Computed values

Within r2SCAN ΔSCF, a Zn atom (neighbours O at 1.89, 1.95, 1.97 and 2.00 Å; nearest metal Zn at 2.77 Å) in amorphous In-Zn oxide (In:Zn = 1:3) (defect-free, quenched sample 5) (remark: not checked against measurements; a learned potential made the glass) is found to have a ΔBE(Zn 2p) relative to the Zn mean in the defect-free film of -0.04 eV.
Within r²SCAN, indium on the aluminum site near the interface of a-Al₂O₃ on a-In₃GaZn₂O₈ (1.1 Å into the amorphous Al2O3 from interface 2, at a site bonded to 4 O, Fermi level at the VBM of amorphous In3GaZn2O8, against tetragonal In and fcc Al) (remark: one site in one model; not checked against measurements) is found to have a formation energy for a defect charge of 0 of 3.55 eV.